{"compound": "Bi3AsSe6", "space_group": "Cm", "system": "sheet, 2 layers", "method": "PBE+D3(BJ)", "cleavage energy [J/m2]": 0.40}
{"compound": "nickel gallium sulfide (NiGa₂S₄)", "space_group": "P-3m1, no. 164", "system": "nanosheet, 1 ML", "method": "MACE-MPA-0+D3(BJ) (machine-learned potential)", "remark": "not the ground state", "cleavage energy [J/m2]": 0.32}
{"compound": "indium monosulfide (InS)", "space_group": "P6₃/mmc, no. 194", "system": "nanosheet, 1 ML", "method": "PET-OMat-S+D3(BJ) (machine-learned potential)", "cleavage energy [J/m2]": 0.31}
{"compound": "SnSiTe", "space_group": "P4/nmm, no. 129", "system": "nanosheet, 2 ML", "method": "rVV10", "cleavage energy [J/m2]": 0.54}
{"compound": "HfSnSe₂Te₂", "space_group": "P2/m, no. 10", "system": "nanosheet, 1 ML", "method": "rVV10", "cleavage energy [J/m2]": 0.35}
{"compound": "lanthanum iodide (LaI₃)", "space_group": "R-3, no. 148", "system": "nanosheet, 1 ML", "method": "PBE+D3(BJ)", "cleavage energy [J/m2]": 0.19}
{"compound": "Mo₂SSe₃", "space_group": "Cm, no. 8", "system": "nanosheet, 2 ML", "method": "optB88-vdW", "cleavage energy [J/m2]": 0.46}
{"compound": "ZrPI", "space_group": "P3m1", "system": "sheet, 2 layers", "method": "r²SCAN+rVV10", "cleavage energy [J/m2]": 0.43}
{"compound": "silicon ditelluride (SiTe₂)", "space_group": "P-3m1, no. 164", "system": "nanosheet, 5 ML", "method": "DFT-LDA", "cleavage energy [J/m2]": 0.20}
{"compound": "Ti2Te2P", "space_group": "R-3m", "system": "sheet, 1 layer", "method": "rev-vdW-DF2", "cleavage energy [J/m2]": 0.38}
{"compound": "BiIn₂SbTe₆", "space_group": "Cm, no. 8", "system": "nanosheet, 2 ML", "method": "PBE+D3(BJ)", "cleavage energy [J/m2]": 0.44}
{"compound": "PbI2", "space_group": "P63mc", "system": "sheet, 1 layer", "method": "PET-MAD-S 1.6+D3(BJ) (machine-learned potential)", "cleavage energy [J/m2]": 0.18}
{"compound": "α-HgI2", "space_group": "P42/nmc", "system": "sheet, 3 layers", "method": "r²SCAN+D3(BJ)", "cleavage energy [J/m2]": 0.21}
{"compound": "GeSSe", "space_group": "P3m1, no. 156", "system": "nanosheet, 4 ML", "method": "PBE+D3(BJ)", "cleavage energy [J/m2]": 0.39}
{"compound": "MgZnCl₄", "space_group": "C2/m, no. 12", "system": "nanosheet, 2 ML", "method": "DFT-LDA", "cleavage energy [J/m2]": 0.16}
{"compound": "GaAlO₃", "space_group": "R3m, no. 160", "system": "nanosheet, 1 ML", "method": "rev-vdW-DF2", "cleavage energy [J/m2]": 0.65}
{"compound": "MgIn2Se4", "space_group": "R-3m", "system": "sheet, 2 layers", "method": "PBE+D3(BJ)", "cleavage energy [J/m2]": 0.30}
{"compound": "arsenic(III) sulfide (As₂S₃)", "space_group": "P2₁/c, no. 14", "system": "nanosheet, 2 ML", "method": "MACE-MPA-0+D3(BJ) (machine-learned potential)", "cleavage energy [J/m2]": 0.34}
{"compound": "monoclinic GeP", "space_group": "C2/m", "system": "sheet, 2 layers", "method": "rev-vdW-DF2", "cleavage energy [J/m2]": 0.43}
{"compound": "tantalum disulfide (TaS₂)", "space_group": "R-3m, no. 166", "system": "nanosheet, 2 ML", "method": "WC", "remark": "doubtful: it includes the strain energy of another functional's geometry", "cleavage energy [J/m2]": 0.15}
{"compound": "SnSSe", "space_group": "C2/m, no. 12", "system": "nanosheet, 2 ML", "method": "CHGNet 0.3.0+D3(BJ) (machine-learned potential)", "cleavage energy [J/m2]": 0.41}
{"compound": "CuSnO₂", "space_group": "P4mm, no. 99", "system": "nanosheet, 2 ML", "method": "rev-vdW-DF2", "remark": "doubtful", "cleavage energy [J/m2]": 0.28}
{"compound": "indium monotelluride (InTe)", "space_group": "P6₃/mmc, no. 194", "system": "nanosheet, 3 ML", "method": "PBE+D3(BJ)", "cleavage energy [J/m2]": 0.31}
{"compound": "ZrSn₃S₈", "space_group": "C2/m, no. 12", "system": "nanosheet, 2 ML", "method": "r²SCAN+D3(BJ)", "cleavage energy [J/m2]": 0.31}